Calculated properties

| crystal | system | method | remark | (0/-1) charge transition level above the VBM of 4H-SiC [eV] |
|---|---|---|---|---|
| C vacancy near the interface of SiO$_2$ on the (0001) and (000-1) faces of 4H-SiC | SiC side of interface 1 between Si-face 4H-SiC(0001) and SiO$_2$, depth 1.3 Å, site with bonds to 4 Si | TASK | one site in one model; a metastable level in HSE06; includes a wider rearrangement of the stack; the same calculation in HSE06 missed its lab check | 2.38 |